Calculated properties

PBEsol ΔSCF on r2SCAN+rVV10 geometries run on fluorinated MgO(111), with 13.1 bridging F per nm², surface Mg atom (bonded to 3 F and 3 O; 1.0 Å below the surface's top heavy atom; one of 12 alike) (remark: its lab check passed, but had no case like this; its calibration, in a metal, may not carry over) finished: Mg 2p3/2 core ionization energy (vacuum-level reference, calibrated using one measured peak) = 56.40 eV